Computed values

| compound | symmetry | system | theory | remark | result |
|---|---|---|---|---|---|
| alpha-quartz GeO2 | P3121 | Rh on Ge's site | DD-RSH-CAM | less sure for a partly filled d or f shell; a charge may not be stable; the host's gap may be too wide | transition level above valence band (-2/-3) 8.08 eV; transition level below conduction band (-2/-3) 0.30 eV |
| ordered Hf0.5Zr0.5O2 | Pc, No. 7 | (Va_O + La_Zr) complex, O position, neighbour shell 1 Hf + 2 Zr averaging 2.11 Å, spin moment 0 μB at q = +1, 1 μB at q = 0 | r2SCAN meta-GGA | this method missed its lab check | transition level above valence band (+1/0) 3.15 eV; transition level below conduction band (+1/0) 1.32 eV |
| wurtzite gallium(III) nitride | - | (O_N + Fe_Ga) complex, lowest formation energy configuration for each q | HSE06 hybrid DFT | not checked against measurements | transition level above valence band (+1/0) 1.92 eV; pressure coefficient of the transition level's height above the valence band (+1/0) 7 meV/GPa; pressure coefficient of the transition level's depth below the conduction band (+1/0) 31 meV/GPa |
| cubic zinc telluride | - | point defect Fe_Zn, N↑ − N↓ equivalent to 4 μB at q = 0 and 3 μB at q = -1 | DD-r2SCAN | - | transition level above valence band (0/-1) 1.85 eV; transition level below conduction band (0/-1) 0.64 eV |
| m-hafnium dioxide | - | point defect Ni_i, N↑ − N↓ equivalent to 1 μB at q = +3 and 0 μB at q = +2 | HISS | the host itself traps this carrier about as well; this method missed its lab check | transition level above valence band (+3/+2) 0.80 eV; transition level below conduction band (+3/+2) 5.78 eV |
| 4H-carborundum | - | (H_i + Va_C) complex, C_k site, net magnetic moment 1 μB when the charge is 0 and 0 μB when it is -1 | r2SCAN meta-GGA | this method missed its lab check | transition level above valence band (0/-1) 2.23 eV; transition level below conduction band (0/-1) 0.38 eV |
| cubic strontium titanium oxide | Pm-3m, No. 221 | point defect Co_Ti | DD-RSH-CAM | less sure for a partly filled d or f shell; this method missed its lab check | transition level above valence band (+3/-1) 1.01 eV; transition level below conduction band (+3/-1) 3.26 eV |
| wurtzite aluminium nitride | P63mc, No. 186 | (Zn_Al + Zn_Al) complex, lowest formation energy configuration for each q | r2SCAN meta-GGA | not checked against measurements | transition level above valence band (0/-1) 0.45 eV; pressure coefficient of the transition level's height above the valence band (0/-1) 3 meV/GPa; pressure coefficient of the transition level's depth below the conduction band (0/-1) 39 meV/GPa |
| cubic ordered In0.75Al0.25As | P-43m, No. 215 | point defect Re_Al, ordered alloy | HSE06 hybrid DFT | spin-orbit coupling matters here, and is left out; less sure for a partly filled d or f shell; a charge may not be stable | transition level above valence band (+2/+1) 0.20 eV; transition level below conduction band (+2/+1) 0.83 eV |
| ZB gallium(III) arsenide | - | point defect Pt_Ga, lowest formation energy configuration for each q | HSE06 hybrid DFT | the spin is unsure | transition level above valence band (0/-1) 0.70 eV; pressure coefficient of the transition level's height above the valence band (0/-1) -2 meV/GPa; pressure coefficient of the transition level's depth below the conduction band (0/-1) 119 meV/GPa |
| cubic ordered Ga0.25Al0.75P | P-43m, No. 215 | point defect Pt_Al, ordered alloy | r2SCAN with HSE06 band edges | spin-orbit coupling matters here, and is left out; less sure for a partly filled d or f shell; a charge may not be stable | transition level above valence band (+2/+1) 0.19 eV; transition level below conduction band (+2/+1) 2.12 eV; transition level above valence band (-1/-2) 2.04 eV; transition level below conduction band (-1/-2) 0.26 eV |
| rhombohedral Pb2ZrTiO6 (lead zirconate titanate 50/50) | R3m, No. 160 | point defect As_O, at the 9b position, nearest neighbors 1 Zr, 1 Ti and 1 Pb, mean distance 2.19 Å | DD-RSH-CAM | an unsure finite-size correction; this method missed its lab check | transition level above valence band (+7/+5) 1.50 eV; transition level below conduction band (+7/+5) 2.91 eV |
| ZrSiO4 | I41/amd | Au on Zr's site | DD-RSH-CAM | spin-orbit coupling matters here, and is left out; less sure for a partly filled d or f shell | transition level above valence band (-2/-3) 5.36 eV; transition level below conduction band (-2/-3) 2.64 eV |
| rock-salt magnesia | - | (Va_O + Sc_Mg) complex, lowest formation energy configuration for each q | HSE06 hybrid DFT | the pair may not be bound; not checked against measurements | transition level above valence band (+2/+1) 3.17 eV; pressure coefficient of the transition level's height above the valence band (+2/+1) -14 meV/GPa; pressure coefficient of the transition level's depth below the conduction band (+2/+1) 78 meV/GPa |
| c-indium sesquioxide | - | point defect Mg_In, indium site having 6 oxygen neighbours, mean distance 2.19 Å, excess of spin-up over spin-down worth 2 μB at charge +1 and 1 μB at charge 0 | DD-r2SCAN | the same atoms are lower as another defect; the host itself traps this carrier about as well | transition level above valence band (+1/0) 0.90 eV; transition level below conduction band (+1/0) 2.62 eV |
| zinc-blende ZnS | - | point defect Co_Zn, lowest formation energy configuration for each q | DD-r2SCAN | not checked against measurements | transition level above valence band (0/-1) 3.29 eV; pressure coefficient of the transition level's height above the valence band (0/-1) -18 meV/GPa; pressure coefficient of the transition level's depth below the conduction band (0/-1) 79 meV/GPa |
| Mg3CdTe4 | P-43m | Ta on Mg's site, an ordered alloy | r2SCAN+rVV10 with HSE06 band edges | spin-orbit coupling matters here, and is left out; less sure for a partly filled d or f shell; the host's gap may be too narrow | transition level above valence band (+2/+1) 0.74 eV; transition level below conduction band (+2/+1) 2.01 eV; transition level above valence band (+1/0) 2.24 eV; transition level below conduction band (+1/0) 0.51 eV; transition level above valence band (0/-1) 2.57 eV; transition level below conduction band (0/-1) 0.19 eV |
| tetragonal ordered In0.5Al0.5P | P-4m2, No. 115 | point defect O_i | HSE06 hybrid DFT | a lower state may be missing; this method missed its lab check | transition level above valence band (0/-2) 1.75 eV; transition level below conduction band (0/-2) 0.52 eV |
| beta-trisilicon tetranitride | P63/m, No. 176 | (O_N + B_Si) complex, nitrogen site having 3 silicon neighbours, mean distance 1.73 Å, excess of spin-up over spin-down worth 0 μB at charge 0 and 1 μB at charge -1 | HSE06 hybrid DFT | one charge is never the lowest (negative U) | transition level above valence band (0/-1) 5.62 eV; transition level below conduction band (0/-1) 0.14 eV |
| an adatom of In on free-standing monolayer 1T-SnSe2 | - | - | r2SCAN+rVV10 + SOC | such values missed their lab check | transition level above valence band (+2/+1) -0.78 eV; transition level below conduction band (+2/+1) 1.86 eV; transition level relative to the vacuum level (+2/+1) -7.08 eV |
| diamond cubic Si | Fd-3m | Ge on Si's site next to Se on Si's site, net spin 1 μB at charge +1 and 0 μB at charge 0 | HISS | this method missed its lab check | transition level above valence band (+1/0) 1.20 eV; transition level below conduction band (+1/0) 0.22 eV |
| rhombohedral barium titanium oxide | - | point defect Ru_Ti | G0W0 from r2SCAN + r2SCAN relaxation energies | less sure for a partly filled d or f shell; a charge may not be stable; the host's gap is unsure; not converged with the cell's size; not checked against measurements | transition level above valence band (-1/-2) 2.77 eV |
| wurtzite beryllia | - | point defect Cr_i | DD-RSH-CAM | a lower state may be missing; less sure for a partly filled d or f shell; the host's gap may be too wide; this method missed its lab check | transition level above valence band (+3/+2) 5.14 eV; transition level below conduction band (+3/+2) 6.52 eV; transition level above valence band (+2/+1) 7.52 eV; transition level below conduction band (+2/+1) 4.14 eV; transition level above valence band (-3/-4) 10.45 eV; transition level below conduction band (-3/-4) 1.21 eV |
| cubic Sc2O3 | Ia-3 | vacancy of O, net spin 0 μB at charge 0 and 1 μB at charge -1 | HISS | this method missed its lab check | transition level above valence band (0/-1) 6.21 eV; transition level below conduction band (0/-1) 0.44 eV |
| baddeleyite (zirconium oxide) | - | point defect N_i, M_tot = 1 μ_B at q = 0, M_tot = 0 μ_B at q = -1, metastable state at q = 0 | HSE06 hybrid DFT | one charge is never the lowest (negative U) | transition level above valence band (0/-1) 2.49 eV; transition level below conduction band (0/-1) 2.80 eV |
| PbZrO3 | Pbam | Nb on Pb's site, on the 4h site with 8 O neighbours at a mean 2.73 Å | r2SCAN with HSE06 band edges | less sure for a partly filled d or f shell; the host's gap is unsure | transition level above valence band (+3/+1) 2.85 eV; transition level below conduction band (+3/+1) 1.01 eV |
| ferroelectric LiNbO3 | R3c | Pt on Li's site | DD-RSH-CAM | spin-orbit coupling matters here, and is left out; less sure for a partly filled d or f shell; the carriers may be the host's own; a charge may not be stable; a less sure level | transition level above valence band (-1/-2) 5.57 eV; transition level below conduction band (-1/-2) 0.63 eV |
| zinc-blende gallium(III) phosphide | F-43m, No. 216 | point defect Sr_Ga | DD-RSH-CAM | not converged with the cell's size; this method missed its lab check | transition level above valence band (+1/0) 0.47 eV; transition level below conduction band (+1/0) 1.84 eV |
| alpha-gallia | R-3c, No. 167 | point defect Rh_Ga | r2SCAN with HSE06 band edges | less sure for a partly filled d or f shell; the carriers may be the host's own; a charge may not be stable; the host's gap may be too narrow | transition level above valence band (+3/+2) 0.65 eV; transition level below conduction band (+3/+2) 3.99 eV |
| rhombohedral lanthanum aluminum oxide | R-3c, No. 167 | point defect Ag_Al | G0W0 from r2SCAN + r2SCAN relaxation energies | less sure for a partly filled d or f shell; r2SCAN misplaces the host's 4f levels; the host's gap may be too narrow; not converged with the cell's size; not checked against measurements | transition level above valence band (+2/+1) 1.17 eV; transition level above valence band (-1/-2) 3.17 eV |
| cubic yttrium(III) oxide | - | (Si_Y + Hf_Y) complex, lowest formation energy configuration for each q | HSE06 hybrid DFT | its two charges lie on unlike sites or axes; not checked against measurements | transition level above valence band (0/-1) 5.11 eV; pressure coefficient of the transition level's height above the valence band (0/-1) 55 meV/GPa; pressure coefficient of the transition level's depth below the conduction band (0/-1) -27 meV/GPa |
| cubic ordered In0.25Al0.75P | P-43m, No. 215 | point defect Na_Al, ordered alloy | DD-RSH-CAM | - | transition level above valence band (+1/0) 0.23 eV; transition level below conduction band (+1/0) 2.31 eV; transition level above valence band (0/-1) 0.78 eV; transition level below conduction band (0/-1) 1.77 eV; transition level above valence band (-1/-2) 1.13 eV; transition level below conduction band (-1/-2) 1.42 eV |